{"compound": "HfMn2P2", "system": "(100) film, ca. 8 Å thick, in the ordered crystal's own setting, outermost Mn sites occupied by Cr", "method": "r2SCAN", "density of states within about 0.2 eV of the Fermi level [states/eV per atom]": 0.431, "spin polarisation near the Fermi level [%]": 19.59, "largest spin moment on one atom [μB]": 3.041}
{"compound": "trigonal RhNi2Te6(10-10) surface", "space_group": "P-31m", "system": "17.5 Å thick film", "method": "LDA", "density of states within about 0.2 eV of the Fermi level [states/eV per atom]": 0.570}
{"compound": "rhombohedral Pd2Te3", "space_group": "R-3", "method": "r²SCAN+D3(BJ)+SOC", "density of states within about 0.2 eV of the Fermi level [states/eV per atom]": 0.549}
{"compound": "tetragonal TiVCrMn(110) surface", "space_group": "P4mm", "system": "4.1 Å thick film", "method": "PBEsol", "density of states within about 0.2 eV of the Fermi level [states/eV per atom]": 1.417}
{"compound": "Ta4Ru3Al", "space_group": "P4/mmm", "system": "(110) surface, 4.2 Å film", "method": "r2SCAN", "density of states within about 0.2 eV of the Fermi level [states/eV per atom]": 0.922}
{"compound": "tetragonal TaCo3(100) surface", "space_group": "I4/mmm", "system": "5.4 Å thick film", "method": "BEEF-vdW", "density of states within about 0.2 eV of the Fermi level [states/eV per atom]": 1.440, "spin polarisation near the Fermi level [%]": -38.09, "largest spin moment on one atom [μB]": 1.594}
{"compound": "SrCuSn2", "system": "(001) film, thickness ≈ 9 Å, Pb substituted for the outermost Sn", "method": "optPBE-vdW", "density of states within about 0.2 eV of the Fermi level [states/eV per atom]": 0.484}
{"compound": "orthorhombic VNbO4(010) surface", "space_group": "Pbcn", "system": "17.2 Å thick film", "method": "r2SCAN", "density of states within about 0.2 eV of the Fermi level [states/eV per atom]": 0.150, "spin polarisation near the Fermi level [%]": 100, "largest spin moment on one atom [μB]": 1.552}